According to vdW-DF, Zn2RbCsP2 in P-3m1 has a computed band gap Eg of 0.73 eV.
According to HISS+SOC, AuCa2Sb in P4/mmm has a computed band gap Eg of 0.00 eV.
According to PBEsol+D3(BJ), PF3 in Ama2 (at 1.5 gigapascals) has a computed band gap Eg of 5.39 eV.
At the DD-RSH-CAM level, GaAlN2 in Pmn21 (-3% biaxial strain in the (001) plane) shows a computed band gap Eg of 5.05 eV.
At the r2SCAN level, Sn2Ba3O7 in Cmmm ((001)-plane biaxial strain: +2%) shows a lattice parameter a of 4.248 Å, a lattice constant c of 4.057 Å, a crystallographic density Dx of 6.471 g/cm3, a mean nearest-neighbour (NN) spacing of 2.254 Å, a shortest center-to-vertex distance in the Ba coordination polyhedron of 2.804 Å and a maximum distance from Ba to its first-shell neighbors of 2.961 Å.
According to r2SCAN+D3(BJ)-ATM, Cs2AuCuSe2 in C2/m has an atomic volume of 37.4 Å³ per atom.
At the PBEsol level, Zr2SeS in Imma shows a lattice parameter a of 5.082 Å, a lattice constant b of 5.084 Å, a lattice constant c of 11.45 Å, a crystallographic density Dx of 6.590 g/cm3 and a mean nearest-neighbour (NN) spacing of 2.643 Å.
At the r2SCAN+rVV10 level, Ta2PbO6 in P4/mmm (remark: doubtful) shows a conduction-band effective mass of 0.47 m_e.
According to r2SCAN, TiV2Ga4 in I4/mmm has a formation energy of -0.37 eV atom⁻¹.
At the r2SCAN level, Ag2SrSiS4 in I222 (in the BaAg2SiS4 lattice) shows a static k value of 16.1.
According to PET-MAD-S 1.6 (machine-learned potential), AlNaSbH in R3m (remark: without LO-TO splitting) has an ω_max(Γ) of 1617 1/cm.
At the HSEsol level, Cu2YCaGe2 in P-3m1 shows an atomic volume of 19.2 Å³ per atom.